Calculated properties

compound	symmetry	system	functional	computed band gap [eV]	measured
VRbCl$_{6}$	F$\bar{4}$3m	on the lattice of KVCl6	EV93	1.0	-
Ti3Te2	I4/mmm	on the lattice of Hf3Te2	HSEsol	0.0	-
ZnBeTe$_{2}$	Pmc2$_{1}$	-	WC	1.8	-
wurtz-stannite CZSiS	-	-0.75% biaxial strain in the (001) plane	r²SCAN+rVV10	1.8	unstrained Cu2ZnSiS4 (orthorhombic wurtz-stannite, Pmn21): optical gap = 3.25 eV (optical band edge)